We ran r2SCAN on In₂BiSe₄ (Imma) and found that its density of states within about 0.4 eV of the Fermi level is 0.255 states/eV per atom. When Mg₃Y₃Ir₂Au (P6̄2m) is calculated with r2SCAN+SOC, the density of states within about 0.2 eV of the Fermi level is 0.578 states/eV per atom. We ran rev-vdW-DF2 on a (100) slab of VMoRu (P4/nmm) (7.5 Å film) (remark: doubtful: it includes the strain energy of another functional's geometry) and found that its surface energy is 3.2 J/m2. We ran r2SCAN on the (100) surface of Al3AsSb2 (I-4m2) (10.6 Å film) and found that its ionization energy is 5.1 eV.